First-principles data

Within scalar-relativistic ωB97M-V, a free pair of neutral carbon and scandium atoms (lowest-energy state found, separate α and β spatial orbitals) (remark: unlike r2SCAN's) is found to have a number of excess majority-spin electrons at a distance of 0.2 Å of 1.
A Zn atom (neighbours O at 1.93, 1.96, 1.99 and 2.08 Å; nearest metal Ga at 2.87 Å; 2.43 Å from the defect) at interstitial H (charge +1; as a hydroxyl; nearest metals Zn at 2.4 Å, In at 2.6 Å, In at 2.7 Å, Zn at 2.8 Å and Ga at 2.9 Å) in amorphous 2:2:1 indium-gallium-zinc oxide was studied in HSE06 on r2SCAN geometries (remark: such values missed their lab check; a learned potential made the glass), where its C_Q (e²qQ/h) of ⁶⁷Zn equals 19.8 MHz and its η (EFG) equals 0.64.